Simulation summary

Q: What does r2SCAN+rVV10 give for a C atom (in C6H10; bonded to 3 H and C; one of 2 alike) of reacted 3-hexyne (inserted into a surface Si-O bond) on amorphous SiO2 after drying, with 1.4 free OH/nm² and exposed, strained Si centers (coverage 0.69 per nm²) (remark: one small patch, and a learned potential made the glass; the surface is metastable, as it has a lower form; other products may be lower)?
A: The bond length C-H is 1.09 Å, the bond length C-C is 1.53 Å and the height above the adsorbate-free surface's top heavy atom is 0.6 Å.